DFT results

crystal, space group, theory, formation energy referenced to the Cmc21 phases of Ag2SnSTe2 and Ag2SiSTe2 [meV/atom]
ordered Ag2Sn0.5Si0.5STe2, "Cm, #8", PBEsol, -4.859